DFT results

Neutral H(i) in Cd3Zn3S2Se4 (Pm, No. 6) (24-atom cell, chemical potentials of the pure elements) was studied in optB88-vdW (remark: doubtful: it includes the strain energy of another functional's geometry), where its E_form equals 2.12 eV.

Within SCAN+rVV10, the (110) surface of ZrAg5 (C2/m) (11.0 Å film) is found to have a workfunction of 4.28 eV.

Cr8Ni (C2/m, No. 12) was studied in PBEsol, where its volume equals 11.1 Å³/atom.

Within r²SCAN, Mo3Al2C (P4132) is found to have a ΔE_f of -0.23 eV atom⁻¹.

A (001) slab of NiCuTe (around 12 Å in thickness, indices relative to the ordered structure's axes, outermost Cu exchanged for Fe) was studied in r²SCAN, where its density of electronic states g(E) within roughly 0.2 eV on either side of the Fermi level equals 0.636 states/eV per atom, its spin polarization near E_F equals -33.26 % and its highest spin moment of any atom equals 3.113 Bohr magnetons.

BaCoGe (P4/nmm) was studied in PBEsol (remark: without LO-TO splitting), where its highest phonon wavenumber at q = 0 (without LO–TO splitting) equals 290 cm^-1.

A two-dimensional crystal of Mo3S3SeTe2 (Cm, No. 8) (2-layer stack) was studied in HSE06+D3, where its calculated E_g^dir equals 1.079 eV and its directionally averaged hole effective mass (harmonic mean) equals 0.953 m_0.

LaRuSn3 (I4mm, No. 107) was studied in PBEsol, where its density of electronic states g(E) within roughly 0.2 eV on either side of the Fermi level equals 0.417 states/eV per atom, its shear modulus (VRH average) equals 31.38 GPa, its VRH Young's modulus equals 84.01 GPa, its c11 equals 141.8 GPa, its c12 equals 51.04 GPa and its c13 equals 66.36 GPa.

Neutral v(Mg) (next to 7 Mg and 7 Pd) in Mg4Pd3 (R-3, No. 148) (supercell of 28 atoms) was studied in r²SCAN (remark: doubtful: a label or description may not fit the structure that was computed), where its avg. 1NN radial relaxation around the defect (+ outward, − inward) equals -0.204 Å.

Nb2W5C2N5 (P-6m2, No. 187) was studied in MACE-MPA-0 (machine-learned potential), where its c44 equals 114.7 GPa and its Voigt-Reuss-Hill Poisson ratio ν_VRH equals 0.321.

Within HSE06, the (010) surface plane of Y6Bi3TeSe2 (C2/m, No. 12) (slab thickness = 12.8 Å) is found to have a workfunction of 3.18 eV.

Neutral Ga(i) in Mg3Y3Au2Ga (P-62m, No. 189) (27-atom cell, chemical potentials of the pure elements) was studied in HSE06 (remark: doubtful: it includes the strain energy of another functional's geometry), where its E_form equals 1.21 eV.

Cs2AgAuF6 (I4/mmm, No. 139) was studied in AM05, where its directionally averaged hole effective mass (harmonic mean) equals 1.252 m_0.

Within LDA, the (110) surface plane of NH4At (P-43m, No. 215) (slab thickness = 9.2 Å) (remark: doubtful: it includes the strain energy of another functional's geometry) is found to have a γ_surf of 0.21 J/m².

Within r²SCAN, the (100) surface of Pd7Cu5 (C2/m) (7.2 Å film) (remark: doubtful: the cells may differ in a second way, such as a distortion that only some of them made, so their differences needn't come from the stated change) is found to have a γ_surf of 1.70 J/m².

Zn3Se2S (I-4m2, No. 119) was studied in GW (G0W0 from r2SCAN), where its calculated energy gap equals 2.85 eV.

The (110) surface of ZrTi2C3 (I4/mmm) (6.7 Å film) was studied in HSE06, where its workfunction equals 4.06 eV.

Zr4Ta2Si5 (C2/m, No. 12) was studied in HSE03+SOC, where its calculated energy gap equals 0.00 eV.

A (101) slab of Sr3Co2O4Cl2 (ca. 8 Å thick, outermost cobalt exchanged for nickel) was studied in HSE06 (remark: doubtful: the run may have ended in a false, metastable or unconverged electronic or spin state), where its workfunction equals 3.91 eV.

The (001) surface plane of KICl2 (C2/c, No. 15) (slab thickness = 4.3 Å) was studied in PBEsol, where its VBM depth below vacuum equals 6.31 eV.

Within PBEsol, Ag(Cd) in CdBi2 (I4_122, No. 98) (1 out of 8) is found to have a density of electronic states g(E) within roughly 0.4 eV on either side of the Fermi level of 0.374 states/eV per atom.

Within PBEsol+DMFT, TaCrGe (P-62m, No. 189) is found to have a largest lasting magnetic moment of any d shell in the paramagnetic regime of 0.301 Bohr magnetons, a maximum equal-time d-shell moment of 1.943 Bohr magnetons and a quasiparticle mass enhancement of 1.287.

Within PBEsol, U4N4I3Cl (I4mm) is found to have a volume of 22.6 Å³/atom.

Neutral v(Ti) in TiRh7 (Fm-3m, No. 225) (in the titanium-rich limit, using a cell of 32 atoms) was studied in SevenNet-0 (machine-learned potential), where its E_form equals 3.70 eV.

Neutral Al(As) in Al4AsSb3 (P3m1, No. 156) (supercell of 72 atoms) was studied in HSE06, where its calculated widest DOS gap near the Fermi level E_F equals 0.313 eV, its net magnetic moment of the simulation cell (spin only) equals 2 Bohr magnetons and its highest spin moment of any atom equals 0.123 Bohr magnetons.

Within r2SCAN+SOC, the (110) surface plane of Rh8Cu (I4/mmm, No. 139) (slab thickness = 16.9 Å) is found to have a workfunction of 5.12 eV.

Sc2InF7 (Cmmm) was studied in SevenNet-0 (machine-learned potential), where its volume equals 15.0 Å³/atom.

HfTiMoCo (F-43m, No. 216) was studied in MS-B86bl, where its density of electronic states g(E) within roughly 0.2 eV on either side of the Fermi level equals 0.705 states/eV per atom and its mean Fermi speed equals 3.798 10⁵ m/s.

Within rVV10, ZrTa2MoS8 (Pmm2) is found to have a volume of 20.4 Å³/atom.

Within PBEsol, HfV2O6 (C2/m, No. 12) is found to have a frequency of the lowest Γ-point optical mode (negative values denote imaginary frequencies) of 88.89 cm^-1.

Bi2As2Se4TeS (P2/m, No. 10) was studied in SCAN0 (remark: doubtful: it includes the strain energy of another functional's geometry), where its mixing energy relative to BiAsSe2Te and BiAsSe2S in the R-3m structure equals -0.963 meV per atom.

Within rev-vdW-DF2, Se(S) (site 5 of 6) in ZrNbSnS6 (P3m1, No. 156) (1 out of 24) is found to have a ΔE_sub of 0.40 eV.